First-principles data

formula  symmetry  system  functional  COOH adsorption energy using the regularized-restored SCAN (r²SCAN) functional [eV]  HCOO adsorption energy using the regularized-restored SCAN (r²SCAN) functional [eV]  ΔE_ad(COOH) − ΔE_ad(HCOO) from DFT with r²SCAN [eV]
BaAu5Sn2  #71  (103) surface plane  r²SCAN  -1.25  -1.91  0.658